Simulation summary

GeSiO₄ (space group F4̄3m), on the lattice of ZrSiO4 by PBEsol (remark: doubtful) -> mean electronic relative permittivity 2.641, long-wavelength refractive index (mean over directions) 1.625
Ta2NbN3 (space group P-62m), -0.5% biaxial strain in the (0001) plane by PBE -> calculated band gap 0.00 eV
W₃MoO₁₂ (space group P4/mmm), -1% uniaxial strain along [001] by PBEsol -> volume 13.6 Å³/atom
La2Co12As7 (space group P-6) by PBE -> calculated gap between filled and empty bands at the mesh's k-points, which can be wider than the band gap (0 if under 0.1 eV) 0.00 eV
Ge₄Te₃S, 2D sheet by PBE+rVV10L -> electron affinity 3.46 eV
Hf3ZrO8 (space group Pmm2), +2.4% biaxial strain in the (100) plane by MACE-MPA-0 (machine-learned potential) -> energy relative to the unstrained cell 8.491 meV/atom, mean in-plane stress, positive in tension 4.638 GPa
Cd3SSeTe (space group P3m1), +3% biaxial strain in the (0001) plane, other dimensions held by PBEsol -> lowest optical phonon at the zone centre (negative if imaginary) 32.48 cm⁻¹
Al₅P₂As₃ (space group R3m) by PBEsol -> electron effective mass 0.32 m_e
PtPd₂NiGe₄ (space group Pm), -1.5% biaxial strain in the (001) plane by PBEsol -> density of states within about 0.2 eV of the Fermi level 0.317 states/eV per atom, energy relative to the unstrained cell 4.613 meV/atom, mean in-plane stress, positive in tension -3.324 GPa
AuAgHg2 (space group Pmm2), -0.75% biaxial strain in the (001) plane by PBEsol (remark: doubtful) -> energy relative to the unstrained cell 0.686 meV/atom
Sn₂S₃Se (space group Pm), +1% biaxial strain in the (100) plane by LDA (remark: doubtful) -> electron effective mass 0.31 m_e
Bi₂SeTe₂, 2D sheet by PBE (remark: doubtful) -> ionization potential 5.43 eV
silver indium ditelluride (space group P4/mmm) by r2SCAN (remark: doubtful: it includes the strain energy of another functional's geometry) -> energy relative to the R3m structure 81.47 meV/atom
Au2AgBi (space group P-6m2) by r2SCAN -> density of states within about 0.2 eV of the Fermi level 0.399 states/eV per atom, mean Fermi velocity 8.901 10⁵ m/s
Fe5Pt2 (space group C2/m) by PBEsol -> density 12.55 g/cm³, mean distance to the nearest neighbour 2.529 Å, lattice constant a 8.698 Å, lattice constant b 2.638 Å, lattice constant c 7.774 Å, β of the conventional cell 96.84 °
cubic tetranickel nitride, -1% biaxial strain in the (110) plane by PBE -> volume 10.3 Å³/atom